formula	space group	system	theory	remark	result
Li3GaAl2O6	C2/m	-	GGA-PBEsol	-	shortest distance between two atoms 1.913 Å
PbZnSSe	#186	(10-10) surface plane, 10.2 Å thick film	SCAN	doubtful: it includes the strain energy of another functional's geometry	surface energy 0.24 J/m2
indium aluminum phosphide (In2AlP3)	#9	(010) surface plane, 3.5 Å thick film	DFT-LDA	-	calculated band gap 2.15 eV
hafnium titanate	#119	-	GGA-PBE	-	lattice constant a 3.911 Å; lattice constant c 10.15 Å